r²SCAN+SOC predicts that holes in Sr₂V₂O₇ (space group C2/m, no. 12) has a peak τ-scaled power factor σS²/τ at 300 K of 7.9 ×10¹⁰ W/(m K² s), a peak τ-scaled power factor σS²/τ at 600 K of 13 ×10¹⁰ W/(m K² s) and a peak τ-scaled power factor σS²/τ at 900 K of 14 ×10¹⁰ W/(m K² s). HSE06+SOC predicts that electrons in Zn2GeF6 (space group P-31m) has a (S²σ/τ)_max at T = 900 K subject to abs(S) ≥ 100 μV/K of 17 ×10¹⁰ W/(m K² s). HSE06+SOC predicts that holes in wurtzite-stannite Ag₂ZnSiS₄ has a peak τ-scaled power factor σS²/τ at 300 K of 9.6 ×10¹⁰ W/(m K² s), a peak τ-scaled power factor σS²/τ at 600 K of 24 ×10¹⁰ W/(m K² s) and a peak τ-scaled power factor σS²/τ at 900 K of 33 ×10¹⁰ W/(m K² s). HSE06+SOC gives holes in Ag2In2SiSe6 (space group Cc) a peak τ-scaled power factor σS²/τ at 300 K of 7.7 ×10¹⁰ W/(m K² s), a peak τ-scaled power factor σS²/τ at 600 K of 19 ×10¹⁰ W/(m K² s) and a peak τ-scaled power factor σS²/τ at 900 K of 26 ×10¹⁰ W/(m K² s). r²SCAN+SOC gives holes in CaMg₂P₂ (space group P3̄m1, no. 164) a (S²σ/τ)_max at T = 300 K subject to abs(S) ≥ 100 μV/K of 5.0 ×10¹⁰ W/(m K² s) and a (S²σ/τ)_max at T = 600 K subject to abs(S) ≥ 100 μV/K of 28 ×10¹⁰ W/(m K² s). HSE06+SOC gives electrons in TiNb₂O₇ (space group Cm, no. 8) a peak τ-scaled power factor σS²/τ at 300 K of 6.2 ×10¹⁰ W/(m K² s), a peak τ-scaled power factor σS²/τ at 600 K of 10 ×10¹⁰ W/(m K² s) and a peak τ-scaled power factor σS²/τ at 900 K of 13 ×10¹⁰ W/(m K² s). r²SCAN+SOC gives holes in wurtzite-stannite Cu₂HgSiS₄ (remark: The undoped crystal's own electrons and holes change the coefficient by 10 μV/K or more up to 10¹⁸ per cm³ at 600 K and up to 10¹⁹ at 900 K, and the second set's often at heavier doping and lower temperature too. Those values, of which some even have their sign reversed, hang on the gap, and on giving electrons and holes the same relaxation time. r2SCAN usually makes a gap too narrow. HSE06 gives these bands a gap of 1.64 eV) a (S²σ/τ)_max at T = 300 K subject to abs(S) ≥ 100 μV/K of 9.5 ×10¹⁰ W/(m K² s). HSE06+SOC predicts that electrons in KAgF₄ (space group I4/mcm, no. 140) (remark: The electrons are so heavy that they may hop rather than move in bands, which the calculation assumes) has a peak τ-scaled power factor σS²/τ at 300 K of 11 ×10¹⁰ W/(m K² s), a peak τ-scaled power factor σS²/τ at 600 K of 10 ×10¹⁰ W/(m K² s) and a peak τ-scaled power factor σS²/τ at 900 K of 7.9 ×10¹⁰ W/(m K² s). r²SCAN+SOC predicts that electrons in Cs₂SrV₄O₁₂ (space group P4/mmm, no. 123) has a peak τ-scaled power factor σS²/τ at 300 K of 5.1 ×10¹⁰ W/(m K² s), a peak τ-scaled power factor σS²/τ at 600 K of 9.5 ×10¹⁰ W/(m K² s) and a peak τ-scaled power factor σS²/τ at 900 K of 11 ×10¹⁰ W/(m K² s). r²SCAN+SOC predicts that electrons in RbNdO2 (space group R-3m) has a peak τ-scaled power factor σS²/τ at 300 K of 11 ×10¹⁰ W/(m K² s), a peak τ-scaled power factor σS²/τ at 600 K of 30 ×10¹⁰ W/(m K² s) and a peak τ-scaled power factor σS²/τ at 900 K of 56 ×10¹⁰ W/(m K² s). r²SCAN+SOC predicts that electrons in WTeO₆ (space group R3̄, no. 148) has a peak τ-scaled power factor σS²/τ at 300 K of 10 ×10¹⁰ W/(m K² s), a peak τ-scaled power factor σS²/τ at 600 K of 27 ×10¹⁰ W/(m K² s) and a peak τ-scaled power factor σS²/τ at 900 K of 46 ×10¹⁰ W/(m K² s). HSE06+SOC predicts that electrons in Zn₃(BO₃)₂ (space group P1̄, no. 2) has a peak τ-scaled power factor σS²/τ at 300 K of 2.8 ×10¹⁰ W/(m K² s), a peak τ-scaled power factor σS²/τ at 600 K of 7.9 ×10¹⁰ W/(m K² s) and a peak τ-scaled power factor σS²/τ at 900 K of 15 ×10¹⁰ W/(m K² s).